{"compound": "actinium rhenium oxide (Ac4Re6O19)", "space_group": "I23, #197", "method": "r2SCAN", "volume [Å³/atom]": 13.4}
{"compound": "lithium cerium magnesium germanide (LiCeMg2Ge2)", "space_group": "P-3m1, #164", "method": "r2SCAN", "volume [Å³/atom]": 21.1}
{"compound": "cerium protactinium oxide (CePaO4)", "space_group": "R-3m, #166", "method": "r2SCAN", "volume [Å³/atom]": 13.8}
{"compound": "YAu3Ga2 intermetallic", "space_group": "C2/m, #12", "method": "r2SCAN", "volume [Å³/atom]": 18.9}
{"compound": "CaMgGeCl6", "space_group": "P42nm", "method": "r²SCAN+rVV10", "volume [Å³/atom]": 25.1}
{"compound": "Sc3Ni2Ga9 intermetallic", "space_group": "Immm, #71", "method": "r2SCAN", "volume [Å³/atom]": 16.0}
{"compound": "HfBr3", "space_group": "P63/mcm", "method": "r²SCAN+rVV10", "volume [Å³/atom]": 29.9}
{"compound": "strontium palladium arsenide (SrPd2As2)", "space_group": "P4/nmm, #129", "method": "r2SCAN", "volume [Å³/atom]": 20.0}